DFT results

ordered Cu3Ta0.5Nb0.5Se4 (F-43m)
functional: r2SCAN meta-GGA
theoretical density: 5.88 g/cm^3
formation energy ΔEcp relative to the most competing phases: 0 meV atom⁻¹
cohesive energy (E_coh): 4.23 eV/atom

(001)-oriented Zr4MgN5 surface (I4/m)
functional: DFT-LDA
work function φ: 2.51 eV

Ti4NbSiSb2 (I4/mcm), (110) surface
functional: r2SCAN meta-GGA
work function φ: 4.27 eV

LuNaCl4 (Pbcn)
functional: r2SCAN meta-GGA
ΔEf: -2.42 eV/atom

Cu2CdSiSeS3 (Cm)
functional: r2SCAN meta-GGA
vertical energy gap from the conduction band edge to the next band up: 0.92 eV
smallest energy separation to the next band among states near the valence band maximum: 0.00 eV
hole effective mass in the lightest direction: 0.90 m_0
maximum eigenvalue of the hole effective-mass tensor: 1.50 m_0
splitting between the spin-up and spin-down valence band maxima: 0.00 eV
energy separation to the next band at the valence band maximum: 0.01 eV

(211)-oriented In32P31S surface (P-43m)
functional: r2SCAN+rVV10
surface formation energy: 1.00 J/m²

Ru3CoY2 (R-3m)
functional: r2SCAN meta-GGA
net magnetization: 0.14 μB/atom

ordered MgGeAs1.5P0.5 (C2)
functional: r2SCANh
calculated direct band gap: 1.97 eV
calculated electronic band gap Eg with SOC included: 1.93 eV
theoretical density: 3.92 g/cm^3
formation energy ΔEcp relative to the most competing phases: 10 meV atom⁻¹

SnSbTe3 (P2_1/m)
functional: r2SCAN+rVV10
mean atomic volume: 32.4 Å³ per atom

A15 Nb3Os (Pm-3n), (211) surface
functional: DFT (PBEsol)
surface formation energy: 3.01 J/m²

rock-salt hafnium carbide (Fm-3m)
functional: r2SCAN meta-GGA
theoretical density: 12.66 g/cm^3
formation energy ΔEcp relative to the most competing phases: -80 meV atom⁻¹
cohesive energy (E_coh): 8.12 eV/atom
electronic DOS g(EF): 0.11 per eV per atom
measured: density = 12.67 g/cm³ (rock salt, theoretical density), cohesive energy = 7.985 eV per atom (NaCl-type)

(110)-oriented Zn2Zr4S surface (Fd-3m)
functional: r2SCAN meta-GGA
surface formation energy: 1.50 J/m²

InAuHo (P-62m)
functional: DFT (PBEsol)
theoretical density: 12.10 g/cm^3
formation energy ΔEcp relative to the most competing phases: -61 meV atom⁻¹
electronic DOS g(EF): 0.35 per eV per atom

ZnNiAl4O8 (R3m), neutral O vacancy, O-rich
functional: r2SCAN meta-GGA
energy of formation: 5.28 eV

delta′-Ti2N (I41/amd)
functional: r2SCAN meta-GGA
net magnetization: 0.00 μB/atom

LaSbTe (P4/nmm)
functional: r2SCAN+rVV10
mean atomic volume: 31.1 Å³ per atom

MnFeGa (Pnma), (101) surface
functional: r2SCAN meta-GGA
surface formation energy: 1.74 J/m²

zinc-blende boron phosphide (F-43m)
functional: r2SCAN's harmonic phonons, and in part a learned potential's expansion of a structure that it relaxed and DFT didn't
zero-point renormalization of the band gap (r2SCAN phonons): -97 meV
band gap renormalization at 300 K relative to the static lattice (r2SCAN phonons): -114 meV
band gap temperature coefficient near 300 K (r2SCAN phonons): -0.125 meV/K

(110)-oriented ordered Ga0.875Al0.125As surface (F-43m)
functional: r2SCAN+rVV10
electron affinity (semilocal DFT): 4.06 eV
ionization potential (semilocal DFT): 5.20 eV

BeRu3V2 (P-3m1)
functional: r2SCAN meta-GGA
mean atomic volume: 12.5 Å³ per atom

defect chalcopyrite CdIn2Se4 (I-4)
functional: r2SCAN+rVV10
ΔEf: -0.71 eV/atom

(310)-oriented V-phase AlSc2Si2 surface
functional: r2SCAN meta-GGA
surface formation energy: 1.34 J/m²

platinum(II) sulfate (PtSO4) (C2/c), (110) facet
functional: r2SCAN meta-GGA
remark: may be polar
surface formation energy: 0.97 J/m²

(11-20)-oriented LiNbO3-type zinc metastannate surface (R3c)
functional: DFT (PBEsol)
surface formation energy: 1.42 J/m²